Simulation summary

Hg2SeTe [C2, No. 5] / SevenNet-l3i5+D3(BJ) (machine-learned potential) / energy of formation -0.13 eV per atom
AlInTe2 [Pnma, No. 62] / vdW-DF-cx (remark: doubtful: it includes the strain energy of another functional's geometry) / energy of formation -0.31 eV per atom
Cu6InV [P4/mmm, No. 123] / DFT (r2SCAN) (remark: not the ground state) / energy of formation 0.08 eV per atom
BNbSe [R-3m, No. 166] / rev-vdW-DF2 (remark: doubtful: it includes the strain energy of another functional's geometry) / energy of formation -0.83 eV per atom
Ag2Al2S3Se [C2, No. 5] / PBEsol+D3 / energy of formation -0.81 eV per atom
HfS4Se4Sn3 [Pm, No. 6] / r²SCAN+rVV10 / energy of formation -0.77 eV per atom
CaGa2Se2Te2 [Cccm, No. 66] / PET-OMAD-S (machine-learned potential) / energy of formation -0.82 eV per atom
Al4Co8HfNb3 [Pm-3m, No. 221] / AM05 (remark: doubtful: it includes the strain energy of another functional's geometry) / energy of formation -0.46 eV per atom
AlIrMnNi [Pmmm, No. 47] / DFT-PBEsol / energy of formation -0.43 eV per atom
SrS3 (strontium trisulfide) [P-42_1m, No. 113] / r²SCAN+D3(BJ) / energy of formation -1.33 eV per atom
LuClAt2 [R3m] / PET-MAD-S 1.6+D3(BJ) (machine-learned potential) / energy of formation -1.57 eV per atom
ZrPt2Ga [P42/mmc] / MS1 (remark: doubtful: it includes the strain energy of another functional's geometry) / energy of formation -0.85 eV per atom
CNTaZr [R-3m, No. 166] / AM05 (remark: doubtful: it includes the strain energy of another functional's geometry) / energy of formation -1.27 eV per atom
Ba3LaAg4 [P4/mmm] / DFT (r2SCAN) / energy of formation -0.24 eV per atom
Li2MgS4Si [I-42m, No. 121] / DFT (LDA) (remark: doubtful: it includes the strain energy of another functional's geometry) / energy of formation -1.26 eV per atom
Ag3F7Sn [R3m, No. 160] / DFT (r2SCAN) / energy of formation -1.88 eV per atom
Ag2CaSe4Sn [I-42m, No. 121] / PET-OMat-S (machine-learned potential) / energy of formation -0.64 eV per atom
Au2LaMgZn2 [C2/m, No. 12] / DFT-PBEsol (remark: doubtful: it relaxed to a cell whose proportions differ from the given one's by over 8%) / energy of formation -0.55 eV per atom
BaNaNbO6Zr [F-43m, No. 216] / DFT-PBEsol / energy of formation -3.01 eV per atom
Cl6HfTi [Fm-3m, No. 225] / SevenNet-l3i5 (machine-learned potential) / energy of formation -1.65 eV per atom
AgHfZr [I4mm, No. 107] / DFT (r2SCAN) / energy of formation -0.11 eV per atom
Hg2Zn3Te5 [R3m] / DFT-PBEsol / energy of formation -0.28 eV per atom
Ru5W [P-62m, No. 189] / MACE-MPA-0 (machine-learned potential) / energy of formation -0.03 eV per atom
Ag2Al2Co [R3m, No. 160], FM spin arrangement / DFT-PBEsol / energy of formation 0.01 eV per atom
NbS2 (niobium(IV) sulfide) [P-6m2, No. 187] / r²SCAN+D3(BJ) / energy of formation -1.27 eV per atom [experiment: NbS2 (phase not stated): formation enthalpy -356 kJ/mol (298.15 K)]
CaS2 (calcium disulphide) [C2/c, No. 15] / MACE-MPA-0 (machine-learned potential) / energy of formation -1.33 eV per atom
Hf2Se7Ta2Te [Pm, No. 6] / PET-OMAD-S (machine-learned potential) (remark: doubtful: it includes the strain energy of another functional's geometry) / energy of formation -0.97 eV per atom
BiF6NO2 [Cmmm, No. 65] / DFT-PBEsol (remark: doubtful: it includes the strain energy of another functional's geometry) / energy of formation -1.38 eV per atom
Au8Nb3Ta [Immm, No. 71] / DFT-PBEsol / energy of formation -0.18 eV per atom
NiSi2Ti [Pmn2_1, No. 31] / DFT (r2SCAN) / energy of formation -0.55 eV per atom
In4GaN5 [I4/m] / DFT (LDA) (remark: doubtful: it includes the strain energy of another functional's geometry) / energy of formation -0.22 eV per atom
Ba3O3S4Ta2 [P6_3, No. 173] / DFT-PBEsol / energy of formation -2.22 eV per atom